Computed values

| compound | space group | observed | functional | result |
|---|---|---|---|---|
| BaTe2O7 | Imma | - | DFT-r2SCAN | density 5.76 g/cm³; energy above competing phases 70 meV/atom; cohesive energy 4.13 eV/atom |
| Sr3WO6 | R-3 | - | DFT-r2SCAN | density 5.63 g/cm³; energy above competing phases 22 meV/atom; cohesive energy 6.01 eV/atom |
| TlCaHfF7 | Cmcm | - | DFT-r2SCAN | density 5.69 g/cm³; energy above competing phases -2 meV/atom; cohesive energy 5.41 eV/atom |
| CsCoFeO4 | I-4 | - | DFT-r2SCAN | density 3.76 g/cm³; energy above competing phases 32 meV/atom; cohesive energy 4.58 eV/atom |
| Li4MoO5 | I4/m | - | DFT-r2SCAN | density 3.93 g/cm³; cohesive energy 4.86 eV/atom |
| CsBi2CuS4 | Cmc21 | - | r2SCAN+rVV10 | density 5.96 g/cm³; energy above competing phases 1 meV/atom; cohesive energy 3.46 eV/atom |
| NiPtSi | P4/nmm | - | DFT-r2SCAN | density 12.34 g/cm³; energy above competing phases -7 meV/atom; cohesive energy 5.66 eV/atom; states at Fermi level 0.11 per eV per atom |
| Rb2Pt3Se4 | Fmmm | - | DFT-r2SCAN | density 7.09 g/cm³; energy above competing phases 5 meV/atom; cohesive energy 3.98 eV/atom |
| Be4Cr3O13 | P-4 | - | DFT-r2SCAN | density 2.07 g/cm³; energy above competing phases 74 meV/atom; cohesive energy 5.26 eV/atom |
| defect chalcopyrite ZnGa2S4 | I-4 | density = 3.8 g/cm³ (defect chalcopyrite, structure uncertain) | DFT-r2SCAN | density 3.77 g/cm³; energy above competing phases -30 meV/atom; cohesive energy 3.60 eV/atom |
| CaV2O5 | Cmcm | - | DFT-r2SCAN | density 3.21 g/cm³; cohesive energy 6.05 eV/atom |
| TlDySe2 | R-3m | density = 7.44 g/cm³ (α-NaFeO2 type, X-ray) | r2SCAN+rVV10 | density 7.65 g/cm³; energy above competing phases -58 meV/atom |
| HfCu2P2 | P-3m1 | - | DFT-HSE06 | density 7.91 g/cm³; energy above competing phases -70 meV/atom |
| Lu(OH)Br2 | P-1 | - | r2SCAN+D4 | density 5.08 g/cm³; energy above competing phases 26 meV/atom |
| RbNiI3 | P63/mmc | - | r2SCAN+rVV10 | density 4.94 g/cm³; energy above competing phases 29 meV/atom; cohesive energy 2.88 eV/atom |
| CsCrH2 | I-42d | - | r2SCAN+rVV10 | density 4.08 g/cm³; energy above competing phases 257 meV/atom; cohesive energy 2.30 eV/atom |